DFT results

Ge2BiSbTe5 (Cm), (010) surface, 9.1 Å film; PBEsol; work function: 4.66 eV
AgCu2 (P-3m1), (10-10) facet, 4.7 Å film; LDA (remark: doubtful: it includes the strain energy of another functional's geometry); surface energy σ: 1.57 J/m2
ThGe2 (Cmcm), (0 0 1) facet, 7.9 Å film; PET-MAD-S 1.6 (machine-learned potential); surface energy σ: 0.97 J/m2
Cu2O (Pn-3m), (1 1 1) facet, 7.3 Å film; PBEsol; nearest-neighbor distance averaged over all atoms: 1.830 angstrom; slab thickness between the outermost nuclei: 6.181 angstrom; closest atom–atom distance: 1.813 angstrom
AlSb (F-43m), (110) surface, 11.0 Å film; r2SCAN+D3(BJ); E_vac − E_CBM: 4.28 eV [observed: electron affinity = 3.65 eV (single crystal, (110) face, photoelectric threshold minus gap)]
TiVGe2 (Imm2), (1 0 0) facet, 8.0 Å film; PBEsol; surface energy σ: 1.83 J/m2
Ta2Si (I4/mcm), (1 0 1) facet, 5.9 Å film; LDA; DOS near EF (about ±0.2 eV): 0.874 states/eV per atom
Ta2Sn2Se5S3, 2D sheet; PBEsol; DOS near EF (about ±0.4 eV): 0.338 states/eV per atom; ΔE_mix vs. isostructural 2D TaSnS4 and 2D TaSnSe4: -7.652 meV per atom
Ga3PAsSb (P3m1), (11-20) surface, 6.1 Å film; PBEsol; surface energy σ: 0.64 J/m2
MoN (P6_3/mmc), neutral native nitrogen interstitial (N_i), 32-atom cell, N-rich; PBEsol; ΔEf: 3.02 eV
PtCuSn2 (Pnnm), (0 1 0) facet, 10.5 Å film; PBE; work function: 4.32 eV
TiSnSSe3 (Pm); rev-vdW-DF2; DOS near EF (about ±0.4 eV): 0.351 states/eV per atom